formula, space group, method, result
K4HgSb2, R-3m, DFT-HSE06, formation energy per atom -0.5 eV atom⁻¹
Ba2Cu3Ag, P-3m1, DFT-r2SCAN, net magnetization 0.0 μB/atom
Pd2SCl2, I4_1/amd, r²SCAN+rVV10 with independent particles and r²SCAN+rVV10's gap, independent-particle electronic dielectric constant 6.88; spread in the absorption edge across light polarizations 0.19 eV
CaHfO3, R3c, DFT-HSE06, net magnetization 0.0 μB/atom